At the hybrid DFT (HSE06) level, vanadium incorporated on the Si sublattice complexed with B incorporated on the Si sublattice in 4H-SiC (4H polytype, charge -1, spin 1/2, on the hexagonal site of Si and the quasi-cubic site of Si, about C1 symmetry, nucleus: V with 4 C at 1.95 to 2.02 Å, part of the defect and with the most spin) (remark: transition-metal guests' couplings missed their lab check; the orbital term is left out, and may be large) shows a ⁵¹V isotropic HFCC of -63.3 MHz and a vanadium-51 axial hyperfine parameter b (with A∥ = a + 2b) of -82.8 MHz.